regular N atom (as a self-trapping site) near the interface of SiO2 on Si3N4, 3.1 Å into the amorphous Si3N4 from interface 1, at a site bonded to 3 Si | HSE06 hybrid DFT (remark: one site in one model; the glass itself may hold the carrier; this method missed its lab check) | trap energy ET − EV for the -1/-2 transition, with respect to the a-Si3N4 valence band 3.86 eV | energy from the -1/-2 transition level up to the amorphous Si3N4 CBM 0.59 eV | trap energy ET − EV for the -1/-2 transition, with respect to the a-SiO2 valence band 6.27 eV | energy from the -1/-2 transition level up to the amorphous SiO2 CBM 1.20 eV